Formula & Space group & Theory & Remark & Result \\
\hline
HfPdGeSi & Pmn21, no. 31 & DFT-r2SCAN & without LO-TO splitting & highest zone-center phonon frequency 362 cm-1 \\
Cs2KH6N3 & Cm, no. 8 & DFT-r2SCAN & - & formation energy -0.39 eV/atom \\
CsKSe & F-43m, no. 216 & DFT-PBEsol & - & shear modulus (Hill average) 5.17 GPa; Young's modulus (Hill average) 13.95 GPa; elastic constant C11 25.97 GPa; elastic constant C12 10.06 GPa; elastic constant C44 3.85 GPa \\
Ta2Al3Sn & Fmmm, no. 69 & DFT-r2SCAN & - & density of states within about 0.4 eV of the Fermi level 0.353 states/eV per atom; highest zone-centre vibration of the computed cell 365.0 cm⁻¹ \\
Sn3NO4F3 & R3 & DFT-HSE06 & - & lowest optical phonon at the zone centre (negative if imaginary) 43.07 cm⁻¹ \\
Cs2PbSeSO8 & R3m, no. 160 & TM & - & volume 16.9 Å³/atom \\
Al6P3SbAs2 & Cm & DFT-r2SCAN & - & lowest optical phonon at the zone centre (negative if imaginary) 65.63 cm⁻¹ \\
AgBS2 & C2/m, no. 12 & HISS & - & density of states within about 0.2 eV of the Fermi level 0.216 states/eV per atom \\